Calculated properties

Within PBEsol, Ga3MnMg2 (R-3m) is found to have a formation energy per atom of -0.19 eV/atom.
Ti2SnCaO6 (P4mm) was studied in optB88-vdW, where its formation energy per atom equals -3.05 eV/atom.